{"compound": "α-quartz SiO2", "space_group": "P3221", "system": "interstitial Si, charge +3, spin 1/2, about C1 symmetry, nucleus: Si with 3 O at 1.58 to 1.78 Å and 1 Si at 2.61 Å, part of the defect and with the most spin", "method": "r²SCAN on HSE06 geometries", "remark": "this charge is never the stable one; the isotropic part lacks core polarization", "isotropic ²⁹Si hyperfine coupling a [MHz]": -1894, "axial ²⁹Si hyperfine coupling b (A∥ = a + 2b) [MHz]": -54.5}
{"compound": "silicon", "system": "Cdᵢ, charge +1, spin 1/2, about Td symmetry, nucleus: Si with 4 Si at 2.34 to 2.35 Å, 4.88 Å from the atom with the most spin, mean of 4 alike", "method": "DD-PBE0 on HSE06 geometries", "remark": "this charge is never the stable one; probably depends on the cell's size; the isotropic part lacks core polarization", "isotropic ²⁹Si hyperfine coupling a [MHz]": -63.0, "axial ²⁹Si hyperfine coupling b (A∥ = a + 2b) [MHz]": -4.20}